Compound	Symmetry	Case	Functional	Remark	Result
HfSiO4	I41/amd	La on Hf's site next to P on Si's site, charge -1, spin 1/2, about C1 symmetry, nucleus: La with 8 O at 2.31 to 2.49 Å, part of the defect, 3.84 Å from the atom with the most spin	DD-PBE0 on HSE06 geometries	this charge is never the stable one; the isotropic part lacks core polarization	¹³⁹La isotropic hyperfine coupling constant 3.35 MHz; lanthanum-139 axial hyperfine parameter b (with A∥ = a + 2b) 0.39 MHz
arsenic dangling bond with three Ga neighbours plus an added H atom, near the interface of a HfO2 on GaAs(110) stack	-	GaAs side of interface 2, the lower (110) face of GaAs against HfO2, 1.1 Å in	HSE06	one site in one model; its depth differs with its charge	net spin magnetic moment in charge state -2 0.00 μB
zb-ZnO:Zr with Zr on 4.17% of cation sites and compensating cation vacancies on 4.17%	-	zero stress, one Zn44Zr2O48 special quasirandom structure (SQS)	r2SCAN+rVV10	not checked against measurements	ΔE relative to wurtzite 1.4 meV per formula unit
amorphous ternary oxide containing indium and zinc in a mole ratio of 1 to 5	-	O atom (bonded to 4 Zn; 3.57 Å from the defect) at an O vacancy holding one H (charge -1; as H on metal; the missing O was bonded to 4 Zn; nearest metals Zn at 1.7 Å, Zn at 1.8 Å, Zn at 1.9 Å, Zn at 2.1 Å and Zn at 3.2 Å)	HSE06 on r2SCAN geometries	such values missed their lab check; a learned potential made the glass; it may ionize in a larger cell; metals trap two of the electrons, and in HSE06 such forms are almost never as stable as charge +1	nuclear quadrupole coupling constant C_Q of ¹⁷O -1.68 MHz
SiO2/Al0.25Ga0.75N stack with interfaces on the polar Al0.25Ga0.75N faces	-	O atom (bonded to 1 Si at 1.60 Å and 1 Ga at 1.81 Å with an angle of 120°; 3.1 Å from the defect's centre; 0.9 Å into the amorphous SiO2 from the interface at the metal face (0001) of Al0.25Ga0.75N) at a Ga dangling bond (backed by three N) (charge 0; spin moment 1 μB; 0.5 Å into the Al0.25Ga0.75N from the interface at the metal face (0001) of Al0.25Ga0.75N) in a stack	r2SCAN ΔSCF on HSE06 geometries	atoms' shifts narrowly missed their lab check; one small model of the interface; the mean of any spin-split line	O 1s BE shift (reference: mean peak position inside the amorphous SiO2, defect absent) -1.66 eV
the first transition state in the aqueous cleavage of the Si-C bond of Si(OSiH3)(OH)2-CH3 (a cluster model of a low-k organosilicate) by water (helped by ethylenediamine)	-	3 further explicit waters, etchant at 1 mol/L, associative path; at this point: Si-O forms and H transfer	B3LYP-D4/C-PCM	-	Si(central)–C(leaving) bond length 1.868 Å; unsigned wavenumber of the imaginary mode 669 cm-1; forming Si–O bond distance 2.066 Å; angle of the bond being formed to the leaving-group bond 86 °
bare Ti(0001) surface	-	ordered monolayer of the amine C10H6F17N (R-NH2 → RNH2*, R = 1H,1H,2H,2H-perfluorodecyl), surface density 2.25 molecules per nm², 1 in each cell	r2SCAN+rVV10 on rev-vdW-DF2 geometries	not checked against measurements; r2SCAN+rVV10's magnetism here may be an artefact	work function of the unfunctionalized surface 4.63 eV
aqueous Ge-O scission with OH⁻ as the etching species (Ge(OH)3-OGe(OH)3 cluster for GeO2)	-	+1 explicit H2O, [etchant] = 1 M, associative route	B3LYP-D4/C-PCM	this method missed its lab check; with so few waters the barrier may be far off	free energy rise between the two structures that determine the ωB97M-V barrier (25 °C) 30.3 kJ/mol